Relaxed structures from a DFT study of an As vacancy near the interface of Al2O3 on In-terminated InAs(001)

They can include metastable forms and reference structures, such as a clean host or a free molecule. Learned potentials proposed many of the starting structures, and made any amorphous part.

A periodic cell (Al62As39H2In48O104, charge +1), relaxed in r2SCAN:
255
Lattice="12.2171 0 0 0 12.2171 0 -0.1269 -0.2775 28.9809" pbc="T T T"
In 3.292 5.461 0.017
O 10.153 10.045 -0.002
In 2.704 0.211 0.334
In 6.304 8.758 0.526
In 11.946 9.035 0.517
In 6.173 3.041 0.628
In 8.939 6.151 0.6
In 9.234 11.847 0.654
As 1.374 4.219 1.444
As 4.414 7.35 1.646
As 1.446 10.609 1.777
As 10.717 1.379 1.901
As 4.41 1.53 1.865
As 7.385 10.636 1.999
As 10.61 7.457 2.115
As 7.519 4.623 2.174
In 2.971 8.996 3.221
In 2.852 3.042 3.34
In 0.043 5.817 3.257
In 9.144 2.97 3.395
In 9.022 9.094 3.442
In -0.007 12.082 3.448
In 5.875 -0.032 3.456
In 5.844 6.079 3.515
As 1.457 7.477 4.803
As 1.472 1.439 4.932
As 7.53 1.455 4.883
As 10.68 4.46 4.921
As 4.403 10.536 4.885
As 4.362 4.488 4.988
As 7.439 7.616 4.95
As 10.585 10.612 4.953
In 9.022 6.035 6.332
In 6.016 2.974 6.435
In 12.107 8.971 6.375
In 2.949 12.092 6.45
In 9.03 -0.053 6.462
In 12.137 2.899 6.461
In 2.88 6.056 6.506
In 5.953 9.123 6.505
As 7.57 4.508 7.938
As 10.535 7.494 7.931
As 1.376 10.555 7.921
As 4.472 1.442 7.962
As 10.534 1.495 8.005
As 1.337 4.504 8.005
As 4.454 7.547 8.018
As 7.495 10.659 8.011
In 2.941 3.014 9.444
In 9.017 9.043 9.445
In 12.016 12.067 9.406
In 9.44 3.426 9.545
In 11.639 5.624 9.511
In 5.996 5.963 9.475
In 2.862 9.045 9.498
In 6.058 0.053 9.556
As 1.19 7.385 10.81
As 1.369 1.416 10.904
As 7.662 1.754 10.959
As 4.462 4.45 11.042
As 7.491 7.516 10.985
As 10.517 10.588 10.98
As 4.435 10.661 11.001
In 8.976 -0.005 12.385
In 2.832 6.052 12.361
In 12.146 9.058 12.396
In 2.903 -0.036 12.524
In 5.913 9.023 12.511
In 5.969 2.943 12.642
In 0.107 2.528 12.866
In 8.459 6.576 13.262
As 7.416 10.738 13.906
As 1.438 4.431 14.004
As 4.247 7.542 13.984
As 10.782 7.561 14.042
As 1.205 10.791 13.977
As 10.491 1.242 14.218
As 4.41 1.38 14.205
H 7.575 7.781 14.244
As 7.24 4.522 14.363
In 9.286 9.44 15.163
In 2.855 9.387 15.36
In 8.729 2.712 15.467
In 3.149 3.2 15.61
In 0.019 5.927 15.574
In 5.874 11.933 15.722
In 5.578 6.065 15.835
In 11.915 11.941 15.958
O 7.22 1.377 16.132
O 4.67 10.103 16.174
O 11.066 10.033 16.3
O 3.963 4.836 16.598
O 6.71 7.828 16.578
O 10.725 5.23 16.663
O 1.502 6.61 16.978
Al 5.258 8.721 17.108
O 1.415 -0.021 17.21
O 8.359 10.011 17.201
O 4.27 7.295 17.288
O 2.348 2.553 17.44
O 1.834 9.476 17.395
O 9.208 2.797 17.466
O 9.598 7.838 17.465
O 11.534 1.34 17.677
Al 3.109 5.984 17.727
Al 9.63 6.034 17.68
Al 7.882 8.375 17.747
Al 10.76 9.205 17.818
Al 7.2 1.29 17.878
O 8.044 5.301 17.901
O 5.999 0.012 17.987
Al 1.019 1.502 18.044
Al 1.333 7.962 18.091
Al 1.944 10.977 18.343
O 8.69 0.535 18.506
O 5.891 9.519 18.536
Al 8.29 3.749 18.621
Al 8.736 11.031 18.572
Al 10.114 1.767 18.675
O 6.805 2.76 18.787
O 10.467 10.649 18.812
O 11.991 8.396 18.851
Al 5.165 11.081 18.993
O 3.487 11.207 18.97
Al 2.884 3.035 19.081
O 2.608 4.775 19.063
O 2.51 7.312 19.213
O 7.574 7.671 19.34
O 10.027 5.948 19.395
O 5.478 5.087 19.465
O 1.625 1.908 19.718
O 0.843 11.418 19.802
O 9.284 3.019 19.93
O 11.8 3.469 19.878
Al 6.383 6.449 19.89
O 8.099 10.154 19.924
O 4.267 2.564 20.1
Al 5.803 3.507 20.065
Al 11.28 11.455 20.146
O 10.709 0.904 20.269
Al 11.155 4.976 20.339
O 0.246 6.182 20.307
Al 6.601 9.099 20.257
O 5.294 7.781 20.37
Al 1.893 5.56 20.5
Al 3.574 7.833 20.507
Al 11.656 7.786 20.554
Al 9.099 6.582 20.805
O 5.605 10.667 20.755
O 9.915 8.136 20.957
Al 0.603 2.717 21.098
O 7.496 6.043 21.231
O 3.009 9.335 21.227
Al 1.656 -0.11 21.304
Al 10.021 2.215 21.34
Al 8.975 9.711 21.438
O 3.063 6.46 21.488
O 10.649 10.516 21.514
O 3.404 -0.017 21.574
O 5.986 1.022 21.633
Al 4.264 1.567 21.641
O 6.73 3.546 21.58
O 1.602 4.152 21.629
O 10.197 5.47 21.772
Al 4.134 10.549 21.922
O 0.311 8.262 21.956
O 7.393 8.796 21.964
O 1.039 1.286 22.119
O 8.332 11.174 22.325
Al 6.635 11.69 22.269
O 11.344 2.759 22.388
O 0.9 10.898 22.374
O 8.807 1.686 22.476
Al 1.699 9.301 22.49
Al 7.068 2.13 22.61
Al 7.082 5.143 22.706
O 3.922 2.624 22.946
O 5.271 5.146 22.957
Al 4.01 6.381 22.956
O 4.826 7.891 23.141
Al 11.497 10.76 23.068
O 5.399 10.867 23.172
Al 1.413 4.566 23.377
Al 6.534 8.145 23.405
Al 9.008 0.157 23.509
O 10.901 0.198 23.497
O 8.528 4.432 23.479
O 0.062 5.64 23.48
Al 0.014 1.572 23.57
Al 10.362 5.204 23.574
O 3.045 10.355 23.583
O 7.159 0.533 23.799
Al 0.031 7.491 23.794
O 1.807 8.206 23.842
Al 4.829 3.713 23.909
O 2.808 5.532 24.031
O 7.215 6.605 23.981
O 6.433 2.876 24.168
O 11.557 9.394 24.17
O 0.992 3.1 24.257
O 10.407 6.881 24.264
Al 4.286 11.289 24.433
O 4.531 0.665 25.039
O 6.587 9.065 24.986
O 8.964 11.306 24.98
Al 8.358 3.617 25.055
Al 2.702 9.156 25.065
O 0.739 0.832 25.197
O 10.146 4.103 25.192
Al 6.524 1.261 25.345
O 4.547 4.534 25.52
Al 7.504 10.45 25.569
Al 3.397 5.92 25.707
O 0.342 7.527 25.683
Al 7.345 6.398 25.78
O 3.598 7.721 25.762
O 4.229 10.144 25.78
O 8.221 1.994 25.853
Al 1.331 2.422 25.852
Al 12.012 9.293 25.913
Al 10.471 6.96 26.018
O 1.471 10.125 26.019
O 7.309 4.613 26.135
Al 5.224 8.413 26.203
O 6.472 11.73 26.242
O 11.421 10.942 26.426
Al 0.738 11.765 26.425
O 8.771 7.107 26.506
Al 4.127 1.395 26.603
O 5.879 6.852 26.582
Al 9.733 11.155 26.6
O 5.67 2.255 26.67
O 2.811 2.418 26.665
Al 10.943 4.014 26.757
Al 5.702 4.055 26.761
O 10.735 8.481 26.939
O 0.211 3.112 26.986
O 2.285 5.639 27.045
O 11.39 5.704 26.996
O 8.431 9.963 26.967
Al 5.116 10.977 27.12
Al 0.75 6.583 27.154
Al 8.741 1.81 27.58
O 4.052 -0.014 27.731
O 9.504 0.226 27.718
O 5.51 9.396 27.735
Al 9.108 8.573 27.792
O 10.078 2.925 27.851
O 0.993 0.39 27.982
H 9.124 5.034 28.14
O 5.029 4.273 28.38
O 0.928 7.56 28.537
O 7.553 1.679 28.814
In 11.943 2.079 28.801
O 8.018 7.751 28.955

A periodic cell (Al62As39H2In48O104, charge -1), relaxed in r2SCAN:
255
Lattice="12.2171 0 0 0 12.2171 0 -0.1269 -0.2775 28.9809" pbc="T T T"
In 3.289 5.46 0.026
In 2.694 0.183 0.334
In 6.316 8.759 0.514
In 11.947 9.031 0.498
In 6.168 3.007 0.622
In 8.956 6.148 0.583
In 9.246 11.838 0.639
As 1.39 4.206 1.453
As 4.44 7.336 1.637
As 1.462 10.576 1.778
As 10.739 1.345 1.909
As 4.415 1.498 1.864
As 7.408 10.622 1.992
As 7.554 4.586 2.14
As 10.639 7.435 2.099
In 3.007 8.974 3.226
In 2.877 3.025 3.341
In 0.074 5.81 3.272
In 9.165 2.937 3.402
In 9.058 9.076 3.428
In 0.028 12.061 3.449
In 5.891 6.055 3.489
In 5.904 12.168 3.459
As 1.513 7.455 4.817
As 1.528 1.397 4.922
As 7.562 1.418 4.902
As 10.717 4.426 4.908
As 7.482 7.589 4.922
As 4.452 10.503 4.884
As 10.623 10.589 4.936
As 4.416 4.462 4.96
In 9.062 6.01 6.317
In -0.027 2.859 6.44
In 12.172 8.987 6.375
In 6.028 2.937 6.451
In 2.966 6.026 6.514
In 6.019 9.093 6.504
In 3.01 12.058 6.464
In 9.072 12.11 6.484
As 7.596 4.487 7.904
As 10.587 7.494 7.867
As 1.438 10.547 7.943
As 4.519 1.389 7.992
As 10.611 1.436 7.981
As 1.441 4.427 7.958
As 4.552 7.513 8.023
As 7.559 10.589 8.042
In 11.704 5.579 9.36
In 2.918 2.886 9.512
In 9.509 3.404 9.456
In 6.1 5.946 9.527
In 9.081 8.948 9.495
In 2.965 9.029 9.49
In 12.138 12.108 9.475
In 6.13 0.001 9.589
As 1.313 7.284 10.694
As 7.788 1.68 10.945
As 4.527 4.37 10.995
As 10.62 10.537 10.954
As 4.494 10.636 11.038
As 1.215 1.564 11.084
As 7.751 7.289 11.108
In 2.873 5.938 12.339
In 0.043 8.929 12.275
In 9.127 -0.055 12.441
In 2.883 0.038 12.532
In 6.079 8.951 12.466
In 6.084 2.912 12.599
In 11.64 3.17 12.62
In 9.408 5.605 12.68
As 4.358 7.489 13.845
As 10.859 7.472 13.884
As 1.404 10.537 13.911
As 7.503 10.669 13.878
As 1.41 4.402 13.955
As 10.659 1.212 14.224
As 4.481 1.385 14.169
As 7.47 4.51 14.229
In 9.207 9.145 15.111
In 8.743 2.53 15.372
In 3.185 3.269 15.493
In 0.031 5.942 15.527
In 2.937 9.13 15.471
In 5.693 6.004 15.591
H 8.239 7.721 15.636
In 12.009 11.619 15.682
In 5.882 11.853 15.69
O 7.168 1.294 16.029
O 4.722 10.081 16.117
O 10.992 9.853 16.245
O 3.993 4.996 16.496
O 10.889 5.138 16.754
O 6.369 7.543 16.894
O 1.381 6.695 17.01
O 3.756 7.689 17.122
O 1.157 0.062 17.208
Al 5.144 8.752 17.207
O 8.257 9.819 17.243
O 2.388 2.6 17.324
O 8.91 2.648 17.426
O 1.735 9.624 17.465
Al 3.025 6.083 17.563
O 9.719 7.728 17.603
Al 7.934 8.075 17.555
Al 9.788 5.951 17.746
Al 7.234 1.335 17.792
O 11.454 1.813 17.816
O 8.144 5.333 17.846
Al 10.737 9.174 17.842
Al 0.92 1.678 17.909
O 5.99 0.057 17.957
Al 1.338 8.07 18.125
Al 1.834 11.14 18.369
O 8.645 0.451 18.462
Al 8.649 10.943 18.515
Al 8.199 3.767 18.569
O 5.656 9.606 18.617
Al 9.968 1.751 18.708
O 6.707 2.777 18.749
O 10.415 10.649 18.785
Al 2.935 3.127 18.944
O 2.611 4.867 18.948
O 11.997 8.448 18.909
O 3.395 11.479 18.932
Al 5.071 11.226 18.998
O 2.421 7.36 19.321
O 7.537 7.719 19.29
O 5.505 5.126 19.442
O 10.035 5.9 19.49
O 1.595 2.119 19.583
O 9.201 3.049 19.865
Al 6.379 6.504 19.887
O 0.763 11.524 19.868
O 8.024 10.218 19.951
O 4.218 2.639 20.089
Al 5.784 3.541 20.056
Al 11.172 11.509 20.137
Al 6.558 9.153 20.188
O 10.599 0.934 20.309
O 0.238 6.176 20.345
Al 1.951 5.701 20.415
O 5.268 7.811 20.376
O 11.547 3.388 20.495
Al 11.138 5.035 20.533
Al 3.56 7.915 20.547
Al 11.636 7.817 20.559
O 5.534 10.788 20.77
Al 9.079 6.606 20.852
Al 0.845 2.796 21.025
O 9.89 8.16 20.963
O 7.47 6.076 21.239
O 2.976 9.422 21.239
Al 1.526 -0.057 21.395
Al 10.091 2.398 21.364
Al 8.918 9.736 21.425
O 3.095 6.512 21.506
O 10.599 10.537 21.516
O 3.283 0.091 21.621
Al 4.217 1.648 21.642
O 6.689 3.587 21.582
O 1.726 4.227 21.567
O 5.916 1.09 21.662
O 10.124 5.516 21.878
O 7.349 8.811 21.934
Al 4.078 10.659 21.933
O 0.296 8.281 21.96
O 0.826 1.404 22.098
Al 6.591 11.738 22.237
O 8.764 1.681 22.346
O 8.271 11.171 22.346
Al 1.654 9.339 22.503
O 0.843 10.938 22.454
Al 7.069 2.178 22.608
Al 7.087 5.152 22.713
O 3.827 2.71 22.936
O 10.974 2.981 22.943
O 5.283 5.175 22.999
Al 4.037 6.417 22.966
Al 11.418 10.771 23.086
O 4.824 7.929 23.179
O 5.359 10.941 23.178
Al 1.515 4.582 23.348
Al 8.978 0.206 23.445
O 0.142 5.615 23.411
Al 6.538 8.165 23.386
O 10.852 0.222 23.497
O 8.462 4.343 23.518
Al 12.072 1.704 23.645
Al 10.453 4.953 23.588
O 3.013 10.407 23.602
O 7.155 0.585 23.79
Al 0.024 7.432 23.792
O 1.795 8.232 23.833
Al 4.791 3.739 23.919
O 2.851 5.578 24.045
O 7.238 6.628 23.965
O 6.342 2.857 24.185
O 11.496 9.383 24.169
O 1.082 3.143 24.267
O 10.478 6.734 24.287
Al 4.262 11.323 24.453
O 6.581 9.09 24.968
O 8.942 11.351 24.951
O 4.488 0.699 25.059
Al 8.345 3.633 25.123
Al 2.675 9.181 25.062
O 0.636 0.905 25.233
Al 6.494 1.29 25.335
O 10.077 4.149 25.337
Al 7.497 10.479 25.533
O 4.508 4.518 25.552
Al 3.423 5.958 25.728
O 0.382 7.532 25.681
Al 7.324 6.406 25.758
O 3.566 7.762 25.781
O 4.221 10.162 25.785
O 8.183 2.015 25.898
Al 1.32 2.467 25.874
Al 11.992 9.28 25.893
Al 10.453 6.905 26.017
O 1.444 10.157 26.001
O 7.265 4.63 26.16
Al 5.208 8.444 26.169
O 6.456 11.744 26.224
O 11.396 10.928 26.417
Al 0.692 11.787 26.414
O 5.833 6.861 26.519
O 8.75 7.112 26.485
Al 4.107 1.397 26.639
Al 9.714 11.185 26.553
O 5.652 2.25 26.714
O 2.77 2.389 26.742
Al 5.675 4.047 26.776
Al 10.911 4.042 26.867
O 10.736 8.444 26.925
O 8.437 9.972 26.927
O 0.189 3.135 27.017
O 2.302 5.653 27.058
O 11.412 5.723 27.055
Al 5.123 10.982 27.121
Al 0.768 6.606 27.159
Al 8.733 1.802 27.609
O 4.055 -0.025 27.75
O 9.514 0.226 27.707
O 5.524 9.398 27.721
Al 9.108 8.576 27.758
O 10.068 2.911 27.937
O 0.97 0.364 27.994
H 9.145 5.065 28.097
O 5.028 4.273 28.403
O 0.966 7.589 28.537
O 7.552 1.616 28.845
In 11.958 2.059 28.821
O 8.024 7.743 28.93
O 10.022 9.749 28.966

A periodic cell (Al62As39H2In48O104, charge -2, net moment 1 μB), relaxed in r2SCAN:
255
Lattice="12.2171 0 0 0 12.2171 0 -0.1269 -0.2775 28.9809" pbc="T T T"
In 3.277 5.489 0.027
In 2.678 0.208 0.335
In 6.308 8.784 0.52
In 11.949 9.057 0.53
In 6.145 3.048 0.645
In 8.947 6.172 0.61
In 9.262 11.838 0.664
As 1.374 4.237 1.449
As 4.437 7.36 1.648
As 1.45 10.62 1.808
As 10.732 1.384 1.904
As 4.388 1.53 1.876
As 7.402 10.642 2.002
As 10.63 7.467 2.122
As 7.534 4.622 2.164
In 3.007 9.005 3.241
In 0.071 5.843 3.291
In 9.151 2.968 3.414
In 2.846 3.06 3.361
In 5.898 -0.016 3.463
In 5.877 6.088 3.529
In 9.051 9.108 3.468
In 0.02 12.13 3.477
As 1.509 7.488 4.824
As 7.55 1.455 4.91
As 10.715 4.448 4.918
As 4.446 10.543 4.888
As 10.608 10.663 4.944
As 1.476 1.483 4.981
As 4.375 4.498 4.981
As 7.508 7.586 4.955
In 9.112 6.021 6.384
In 12.165 9.048 6.355
In 9.077 -0.032 6.524
In 6.004 2.974 6.452
In 6.033 9.118 6.489
In 2.99 12.117 6.459
In 12.145 2.951 6.555
In 2.916 6.044 6.562
As 7.574 4.503 7.917
As 10.632 7.563 7.87
As 1.439 10.59 7.931
As 4.504 1.423 7.998
As 4.549 7.554 7.993
As 7.551 10.63 8.024
As 10.557 1.522 8.1
As 1.361 4.534 8.091
In 2.925 2.947 9.528
In 6.101 6.016 9.525
In 9.049 8.968 9.481
In 3.064 9.153 9.469
In 12.112 12.097 9.49
In 6.051 -0.057 9.588
In 11.905 5.999 9.632
In 9.073 3.153 9.691
As 1.567 7.494 10.794
As 4.581 4.377 10.998
As 10.642 10.495 10.976
As 1.297 1.489 11.057
As 7.595 1.463 11.105
As 7.803 7.269 11.087
As 4.546 10.608 11.096
In 10.05 5.32 11.758
In 2.982 5.949 12.384
In 0.088 8.934 12.372
In 6.139 8.877 12.498
In 9.155 12.064 12.514
In 2.92 -0.008 12.551
In 11.8 2.949 12.654
In 6.086 2.96 12.716
As 10.859 7.196 13.648
As 1.484 4.367 13.927
As 4.443 7.444 13.945
As 1.45 10.528 13.972
As 7.575 10.552 13.957
As 7.653 4.606 14.075
As 4.484 1.353 14.191
As 10.651 1.15 14.294
In 9.326 8.885 14.947
In 8.713 2.578 15.327
In 3.215 3.245 15.503
In 0.037 5.878 15.475
In 2.965 9.085 15.521
In 5.842 5.867 15.606
H 8.244 7.638 15.609
In 11.999 11.538 15.718
In 5.898 11.822 15.664
O 7.182 1.271 15.989
O 4.764 10.035 16.14
O 11.017 9.708 16.155
O 4.031 4.967 16.497
O 11.023 4.996 16.79
O 1.407 6.71 16.944
O 6.427 7.477 16.926
O 1.167 0.043 17.226
O 3.804 7.669 17.219
Al 5.212 8.699 17.212
O 2.387 2.598 17.332
O 8.9 2.598 17.405
O 8.549 9.644 17.39
Al 3.038 6.069 17.509
O 9.778 7.548 17.508
O 1.732 9.601 17.459
Al 8.014 7.922 17.569
O 8.175 5.263 17.742
Al 9.854 5.809 17.703
Al 7.255 1.318 17.75
O 11.461 1.794 17.834
Al 10.558 9.154 17.767
O 6.007 0.041 17.925
Al 0.926 1.664 17.91
Al 1.25 8.058 18.095
Al 1.853 11.11 18.369
O 8.64 0.423 18.462
Al 8.196 3.73 18.542
O 5.793 9.598 18.578
Al 8.704 10.925 18.559
Al 9.966 1.722 18.699
O 6.703 2.749 18.725
O 10.479 10.686 18.748
Al 2.926 3.152 18.941
O 2.606 4.899 18.932
O 11.901 8.44 18.851
O 3.432 11.397 18.917
Al 5.114 11.189 18.96
O 7.612 7.632 19.335
O 5.524 5.102 19.416
O 2.304 7.401 19.353
O 9.972 5.816 19.467
O 1.592 2.137 19.587
O 9.185 3.01 19.849
Al 6.348 6.489 19.903
O 0.798 11.525 19.878
Al 5.792 3.518 20.036
O 8.049 10.213 19.982
O 4.215 2.642 20.076
Al 11.205 11.505 20.123
Al 6.587 9.145 20.19
O 10.605 0.92 20.314
O 0.183 6.178 20.336
O 5.252 7.827 20.316
Al 1.912 5.741 20.386
O 11.522 3.392 20.517
Al 11.618 7.839 20.52
Al 3.531 7.926 20.5
Al 11.091 5.038 20.552
Al 9.012 6.624 20.77
O 5.549 10.767 20.751
O 9.878 8.152 20.939
Al 0.834 2.813 21.021
O 2.979 9.427 21.227
O 7.425 6.072 21.261
Al 1.529 -0.041 21.404
Al 10.081 2.383 21.355
Al 8.936 9.721 21.444
O 3.105 6.513 21.469
O 10.608 10.534 21.502
O 3.288 0.091 21.605
Al 4.218 1.648 21.625
O 6.679 3.573 21.573
O 1.703 4.256 21.553
O 5.916 1.077 21.654
O 10.062 5.538 21.871
O 0.283 8.304 21.925
O 7.35 8.794 21.934
Al 4.085 10.66 21.906
O 0.823 1.421 22.1
Al 6.6 11.729 22.232
O 8.753 1.664 22.338
O 8.276 11.146 22.376
Al 1.647 9.346 22.474
O 0.844 10.953 22.46
Al 7.061 2.172 22.605
Al 7.069 5.14 22.719
O 3.811 2.701 22.92
Al 4.026 6.415 22.94
O 10.945 2.981 22.951
O 5.264 5.165 22.992
Al 11.417 10.779 23.075
O 4.825 7.92 23.158
O 5.356 10.938 23.161
Al 1.488 4.609 23.332
O 0.111 5.638 23.392
Al 6.534 8.153 23.386
Al 8.974 0.204 23.455
O 10.844 0.223 23.495
O 8.438 4.329 23.522
Al 12.056 1.717 23.64
Al 10.415 4.98 23.573
O 3.011 10.406 23.587
O 7.147 0.58 23.79
Al -0.001 7.457 23.778
O 1.773 8.244 23.809
Al 4.768 3.73 23.909
O 2.832 5.596 24.027
O 7.22 6.616 23.978
O 6.317 2.848 24.175
O 11.479 9.39 24.155
O 1.069 3.168 24.256
O 10.454 6.756 24.281
Al 4.258 11.319 24.436
O 4.47 0.695 25.047
O 6.571 9.093 24.963
Al 2.651 9.192 25.04
O 8.933 11.362 24.97
Al 8.334 3.641 25.134
O 0.614 0.929 25.227
Al 6.48 1.294 25.328
O 10.056 4.185 25.341
O 4.483 4.518 25.54
Al 7.485 10.484 25.534
Al 3.411 5.972 25.713
O 0.377 7.555 25.668
Al 7.296 6.404 25.767
O 3.546 7.777 25.758
O 4.21 10.168 25.776
O 8.17 2.021 25.895
Al 1.305 2.49 25.861
Al 11.973 9.295 25.883
Al 10.423 6.912 26.01
O 1.426 10.178 25.979
O 7.239 4.629 26.165
Al 5.186 8.455 26.162
O 6.439 11.749 26.219
O 11.379 10.943 26.415
Al 0.674 11.806 26.404
O 5.798 6.865 26.511
O 8.723 7.107 26.494
Al 4.088 1.395 26.625
Al 9.695 11.186 26.576
O 5.628 2.25 26.699
O 2.756 2.393 26.725
Al 5.645 4.042 26.77
Al 10.901 4.065 26.864
O 10.705 8.459 26.893
O 8.41 9.975 26.936
O 0.184 3.166 27.008
O 11.402 5.748 27.048
O 2.292 5.682 27.052
Al 0.756 6.637 27.148
Al 5.105 10.988 27.116
Al 8.714 1.815 27.613
O 4.036 -0.019 27.745
O 9.478 0.231 27.724
O 5.506 9.404 27.717
Al 9.096 8.582 27.756
O 10.061 2.917 27.917
O 0.956 0.38 27.985
H 9.162 5.083 28.132
O 5.004 4.285 28.394
O 0.947 7.636 28.516
O 7.522 1.676 28.838
In 11.956 2.088 28.815
O 8.015 7.761 28.936
O 10.029 9.764 28.947
